Computed values

When KLi2AlF6 (R-3) is calculated with r2SCAN meta-GGA, the E_f is -3.5 eV atom⁻¹.
When Eu2ZnH4I2 (C2) is calculated with r2SCAN meta-GGA, the E_f is -0.9 eV atom⁻¹.
We ran r2SCAN+U on Rb2LiFeF6 (Fm-3m) and found that its E_f is -3.0 eV atom⁻¹.
We ran r2SCAN+U on NaCrCl3 (Cc) and found that its E_f is -1.6 eV atom⁻¹.
When Si2O(SO4)3 (P6_322) is calculated with r2SCAN meta-GGA, the E_f is -1.7 eV atom⁻¹.
We ran r2SCAN+U on Fe3TiO6 (P-1) and found that its E_f is -2.1 eV atom⁻¹.
We ran r2SCAN meta-GGA on Cu2(PO4)F (C2/c) and found that its E_f is -1.7 eV atom⁻¹.
When La3EuO4Se2 (Pm) is calculated with r2SCAN meta-GGA, the E_f is -3.2 eV atom⁻¹.
When Pd2ClF3 (Pmn2_1) is calculated with r2SCANh, the E_f is -1.3 eV atom⁻¹.
When Li2Pt2Ga3Sn (R3m) is calculated with r2SCAN meta-GGA, the E_f is -0.6 eV atom⁻¹.
When K2Mn3F12 (R-3m) is calculated with r2SCAN+U, the E_f is -2.8 eV atom⁻¹.
We ran r2SCAN+rVV10 on Cs2Cd5Te6 (P-4m2) and found that its E_f is -0.7 eV atom⁻¹.
We ran r2SCAN meta-GGA on FePd2Se2 (Ibam) and found that its E_f is -0.3 eV atom⁻¹.
We ran r2SCAN meta-GGA on CsSmSe2 (P63/mmc) and found that its E_f is -2.0 eV atom⁻¹.
When Na2ThGeSe4 (P2/m) is calculated with r2SCAN+rVV10, the E_f is -1.3 eV atom⁻¹.
When Ge3B4O8Te4 (P1) is calculated with GGA-PBE, the E_f is -1.5 eV atom⁻¹.
When Ni5V2O10F2 (P1) is calculated with r2SCAN+rVV10, the E_f is -1.8 eV atom⁻¹.
When osmium(IV) oxide (C2/m) is calculated with GGA-PBEsol, the E_f is -1.0 eV atom⁻¹. In experiments on OsO2 (P42/mnm), the formation enthalpy is -70.4 kcal/mol (298 K).
We ran r2SCAN+U+rVV10 on manganous bicarbonate (Pbca) and found that its E_f is -1.5 eV atom⁻¹.
When Li4Ba3As4 (Immm) is calculated with GGA-PBE, the E_f is -1.0 eV atom⁻¹.
We ran HSEsol on sodium lutetium sulfide (R-3m) and found that its E_f is -2.0 eV atom⁻¹.
When KIr4O8 (F-43m) is calculated with GGA-PBEsol, the E_f is -0.7 eV atom⁻¹.
We ran r2SCAN meta-GGA on AgAsSe2 (C2/c) and found that its E_f is -0.1 eV atom⁻¹. In the lab, AgAsSe2 (phase not stated) shows a formation enthalpy of -54.4 kJ/mol (298 K, EMF).
We ran r2SCAN meta-GGA on Cs2CoO3 (Cmcm) and found that its E_f is -1.5 eV atom⁻¹.